## Hf4SiN3 (P6_3/mmc), neutral Hf-site vacancy (6-fold site), 48-atom supercell
r2SCAN results
remark: doubtful
DOS near EF (about ±0.4 eV): 0.254 states/eV per atom